Simulation summary

Compound; Symmetry; Method; Average volume per atom [Å^3/atom]
Ta-Pt compound TaPt; P4/mmm; DFT-LDA; 15.6
CdZn3TeSSe2; Amm2; DFT-LDA; 24.0
Ni-Sn compound Ni5Sn; R32; HSE06 hybrid DFT; 11.9
Zr3In2Si (zirconium indium silicide); P4/mmm; HSE06 hybrid DFT; 20.4